* Ru1 S24 Ti7 in Cm, No. 8: r2SCAN+rVV10 atomic volume 19 Å³/atom